Computed values

| Formula | Theory | Remark | Shortest Co-Cl distance (centre to ligand) [Å] | Longest Co-Cl distance (centre to ligand) [Å] | Co-P distance (centre to ligand) [Å] | Intrinsic atomic orbital charge on the central Co [e] | Bader charge on the central Co [e] |
|---|---|---|---|---|---|---|---|
| gaseous CoCl2(PMe3) | PBE0-D3(BJ) | a ground state's spin is unsure | 2.146 | 2.162 | 2.354 | 1.08 | 1.04 |